Calculated properties

| compound | symmetry | case | theory | remark | result |
|---|---|---|---|---|---|
| (100)-oriented Ca6HfO8 surface | Fm-3m | - | r²SCAN+rVV10 | from the mean of two faces 0.3 eV apart | electron affinity at the semilocal level 0.31 eV; semilocal ionisation potential IP = E_vac − EV 4.98 eV |
| (001)-oriented Fe7Ga surface | I4/mmm | - | r²SCAN | - | adsorption energy of intact H2 (r²SCAN) -0.07 eV |
| Y5Te2 | C2/c | - | r²SCAN | - | volume 31.2 Å³ per atom |
| Cu2ZrSn | P6_3/mmc | sulfur interstitial defect | r²SCAN | with the framework broken | binding energy of an extra sulfur atom to the host lattice -0.06 eV |
| Ca4ZnO5 | R-3m | - | r²SCAN+rVV10 | - | m*_DOS,e 0.69 mₑ; m*_DOS,h 3.65 mₑ; minimum energy separation to the next conduction band for states near the CBM 1.84 eV; effective electron mass mn* in the direction of lowest mass 0.52 mₑ; maximum directional electron effective mass 1.73 mₑ; energy of the lowest opposite-spin conduction state above the conduction band minimum 0.00 eV |
| ThHfN2 | R-3m | - | r²SCAN | - | density 12.95 g/cm³; E_hull (compound itself excluded from the hull) 22 meV per atom; cohesive energy 7.27 eV atom⁻¹; DOS at EF 0.26 per eV per atom |
| Ca27(SO)(O2)26 | I4mm | - | r²SCAN | - | formation energy from the elements -2.06 eV atom⁻¹ |
| BaMg2O3 | P-3m1 | - | r²SCAN | - | bulk modulus B0 116 GPa |
| In11TiMo12O48 | P1 | - | r²SCAN+U | - | calculated Eg 1.14 eV |
| Sr3SbP | P2_1/c | - | r²SCAN+rVV10 | - | net magnetization 0.00 Bohr magnetons per atom |
| CaCrF5 | C2/c | - | r²SCAN+U | - | bulk modulus B0 81 GPa |
| MgZr3Zn4 | I4/mmm | - | r²SCAN | - | density 6.49 g/cm³; E_hull (compound itself excluded from the hull) 12 meV per atom; cohesive energy 3.37 eV atom⁻¹; DOS at EF 0.34 per eV per atom |